formula & case & functional & remark & ³⁹K quadrupole coupling χ = eQV_zz/h [MHz] & Voronoi atomic spin population ρ [electrons] \\
\hline
wurtzite aluminum nitride & substitutional potassium impurity at the aluminum site ($\mathrm{K_{Al}}$), charge +1, spin 3/2, about C3v symmetry, nucleus: K with 5 N at 2.33 to 2.92 Å, part of the defect, 2.33 Å from the atom with the most spin & r2SCAN on HSE06 geometries & a state with opposed spins is lower; the ground state is unsure & -5.24 & 0.131 \\